4H-SiC [P63mc], Be on Si's site next to Cl on C's site, on the hexagonal site of C and the quasi-cubic site of Si, net spin 0 μB at charge +1 and 1 μB at charge 0, in a metastable form at charge +1 by r2SCAN meta-GGA (remark: depends on the cell's size; this method missed its lab check) → (+1/0) defect level above the top of the valence band 2.08 eV, (+1/0) defect level below the bottom of the conduction band 0.53 eV
monoclinic HfO<sub>2</sub> [P2<sub>1</sub>/c], Mg<sub>Hf</sub>–Si<sub>Hf</sub> center, charge -1, spin 1/2, about C1 symmetry, nucleus: Hf with 7 O at 2.03 to 2.33 Å, 3.51 Å from the atom with the most spin by HSE06 hybrid DFT (remark: this charge is never the stable one; the isotropic part lacks core polarization) → isotropic component of the ¹⁷⁷Hf hyperfine tensor -9.54 MHz, axial part (A∥ − A<sub>iso</sub>)/2 of the ¹⁷⁷Hf hyperfine tensor 0.69 MHz
a-SiO<sub>2</sub> with 4.1 F atoms/nm², etch step (*O)2SiF2 + CHF3(g) → (*O)SiF3 + *OCHF2 (CHF3 breaking the Si-O back bond; once the site has reacted with 1 HF), site: Si, initial bonds: F 1.56 Å, F 1.57 Å, O 1.60 Å, O 1.60 Å, bond broken: 1.60 Å, cell area: 1.45 nm² by transition-state theory on HSE06-D3(BJ)//r2SCAN+rVV10 with a CCSD(T) cluster correction (remark: r2SCAN+rVV10 missed its lab check on barriers; one patch of a glass that a learned potential made; one site of one small amorphous model; the surface is metastable, as it has a lower form) → base-10 logarithm of the reaction rate in s⁻¹ per unoccupied site, starting from the gaseous reactant at 1 Torr and 25 °C -42.0, base-10 logarithm of the reaction rate in s⁻¹ per unoccupied site, starting from the gaseous reactant at 1 Torr and 250 °C -23.4, base-10 logarithm of the reaction rate in s⁻¹ per unoccupied site, starting from the gaseous reactant at 1 Torr and 600 °C -13.3, log₁₀ of the surface reaction rate constant k (s⁻¹) from the adsorbed state at 25 °C -34.9, log₁₀ of the surface reaction rate constant k (s⁻¹) from the adsorbed state at 250 °C -14.8, log₁₀ of the surface reaction rate constant k (s⁻¹) from the adsorbed state at 600 °C -4.0
the reaction Co(acac)2* → Co(CH3C(O)CHC(CH2)O)(acac)* + H* on Co/Si-terminated CoSi(100) precovered with 20.5 Co per nm², 1.56 nm² cell, acac: acetylacetonate by rev-vdW-DF2 (remark: this method missed its lab check on clean surfaces' barriers) → E<sub>a</sub> from the adsorbed reactant 0.34 eV, apparent activation barrier, referenced to the gas-phase reactant -3.51 eV, ΔΔE_TS (covered − clean, each vs. gas phase) -1.22 eV
RuSi [Pm-3m], Pt<sub>i</sub> by r2SCAN meta-GGA (remark: not checked against measurements; it pushes an atom of Si off its site) → Pt defect formation energy (reference: elemental bulk Pt) 7.82 eV
an O vacancy near the interface of SiO2 on 4H-SiC(11-20), 3.2 Å into the amorphous SiO2 from interface 1, total charge 0, reaction: Si-Si + H2 → Si-H + H-Si by r2SCAN + harmonic transition-state theory (remark: one path at one site in one model; may include a change elsewhere in the stack; only H's modes are counted; no tunnelling; not checked against measurements) → deuterium kinetic isotope effect (k<sub>H</sub>/k<sub>D</sub>) on the forward rate constant at 125 °C 1.7, deuterium kinetic isotope effect (k<sub>H</sub>/k<sub>D</sub>) on the forward rate constant at 400 °C 1.8, KIE (k<sub>H</sub>/k<sub>D</sub>) of the reverse reaction at 125 °C 2.5, KIE (k<sub>H</sub>/k<sub>D</sub>) of the reverse reaction at 400 °C 1.9
amorphous InGaZnO_x (In/Ga/Zn molar ratio 10/1/1), Ga atom (bonded to 5 O; 2.38 Å from the defect) at interstitial H (charge +1; as a hydroxyl; nearest metals Ga at 2.4 Å, In at 2.6 Å, In at 2.8 Å, In at 2.9 Å and Zn at 3.2 Å) by HSE06 on r2SCAN geometries (remark: such values missed their lab check; a learned potential made the glass; includes a lasting rearrangement of the glass) → ⁷¹Ga C_Q 13.8 MHz
NH<sub>3</sub>-assisted hydrolysis of the Si–O bond in the silicon oxynitride cluster model Si(NH<sub>2</sub>)(OH)<sub>2</sub>-OSiH<sub>3</sub> in aqueous solution, plus 3 explicit H2O, etchant conc. 1 M, proceeding associatively by LC-ωPBE-D3(BJ)/SMD//B3LYP-D4 (remark: this method missed its lab check; probably overstates the barrier, as another protonated group would leave first) → Gibbs free energy of activation ΔG‡ at 25 °C for the greatest climb from the reactants or any previously reached minimum (whether or not on the path) 58.7 kJ/mol, log₁₀(k<sub>TST</sub>/s⁻¹) per bond (25 °C, [etchant] = 1 M) 2.5
Ti at the Σ19 (331) symmetric tilt grain boundary about [1-10] in fcc Cu, solute coverage of 0.9 nm⁻² by DFT (PBEsol) (remark: the same calculation in r2SCAN missed its lab check) → strongest-binding-site segregation energy, relative to the most stable site in bulk Cu (negative if bound) -0.36 eV
SiCl<sub>2</sub>I<sub>2</sub>* → SiClI<sub>2</sub>* + Cl* on Si-terminated HfSi(210) (b < c < a) by rev-vdW-DF2 (remark: not checked against measurements; a pose with a barely broken bond is lower) → reaction energy for separately adsorbed reactants and products -1.18 eV
hydrogenated amorphous silicon carbide (SiC:H) with 42% H (modelled as Si40C44H60), reaction Si-C + HCl → Si-Cl + H-C of one molecule with one Si-C bond, at one 1.88 Å bond picked as typical, with the attacked Si bonded to 4 C, and the leaving C to 2 H and 2 Si at angles of 107°, 108° and 111° to the bond by r2SCAN+rVV10 (remark: not checked against measurements; the glass is a bond-switching model) → initial-state energy (molecule next to the bond) referenced to the free gas and the bare glass -0.33 eV
the reaction Ru(PhEt)(chd)* → Ru(chd)* + PhEt* on Ru(10-15) precovered with 5.9 O per nm², 1.69 nm² cell, PhEt: ethylbenzene, chd: 1,3-cyclohexadiene by rev-vdW-DF2 (remark: this method missed its lab check on clean surfaces' barriers; the layer rearranges into a higher form than its reference, and a lower one may exist; the search may have missed a lower arrangement of the layer; the top lies below the separated reactants or products) → apparent activation barrier, referenced to the gas-phase reactant -3.31 eV
C [Fd-3m], Be on C's site next to Sn on C's site, charge +1, spin 1/2, about Cs symmetry, nucleus: Be with 6 C at 1.67 to 1.85 Å and 1 Sn at 2.08 Å, part of the defect, 3.55 Å from the atom with the most spin by PBEsol on HSE06 geometries → isotropic ⁹Be HFCC a<sub>iso</sub> 0.75 MHz, dipolar hyperfine coupling constant T of ⁹Be (A∥ = a<sub>iso</sub> + 2T) -0.84 MHz, ⁹Be quadrupole coupling constant 1.23 MHz, N↑ − N↓ in the atom's Voronoi cell 0.023 electrons
Mo [Im-3m], cleavage along a (100) plane doped with Ca at Mo sites, Ca areal density 2.52 nm⁻², i.e. 1 per 4 in-plane primitive cells, uncharged cell, interlayer spacing 1.58 Å at the cut by r2SCAN meta-GGA (remark: r2SCAN probably overstates the clean faces' magnetism) → decohesion energy without relaxation at a separation of 0.25 Å beyond the equilibrium interplanar spacing 0.399 J m-2, decohesion energy without relaxation at a separation of 0.45 Å beyond the equilibrium interplanar spacing 1.001 J m-2, decohesion energy without relaxation at a separation of 0.65 Å beyond the equilibrium interplanar spacing 1.686 J m-2, decohesion energy without relaxation at a separation of 0.9 Å beyond the equilibrium interplanar spacing 2.527 J m-2, decohesion energy without relaxation at a separation of 1.4 Å beyond the equilibrium interplanar spacing 3.857 J m-2, decohesion energy without relaxation at a separation of 2.2 Å beyond the equilibrium interplanar spacing 5.088 J m-2
corundum (Al<sub>2</sub>O<sub>3</sub>), Ca<sub>Al</sub>–Mg<sub>Al</sub> center, charge -1, spin 1/2, about C1 symmetry, nucleus: Al with 6 O at 1.85 to 1.98 Å, 1.85 Å from the atom with the most spin by PBEsol on HSE06 geometries (remark: the isotropic part lacks core polarization) → isotropic hyperfine parameter a for ²⁷Al -10.4 MHz, axial part b of the aluminum-27 hyperfine interaction (A∥ = A<sub>iso</sub> + 2b) 0.88 MHz
interfacial Ni at coincident Ru(0001)/TaN(0001) (WC type, Ta-terminated), area per solute 1.01 nm², supercell with 16:13 surface cells, rotation angle 13.9°, in-plane strains in TaN of 2.2% and 2.2% by DFT (PBEsol) (remark: the same calculation in r2SCAN missed its lab check; an idealized interface, with no sites tried inside the TaN; the conductor would break within itself first) → Rice-Wang change in cleavage work per impurity atom (negative when embrittling), impurity left on the Ru side of the cleaved interface 0.30 eV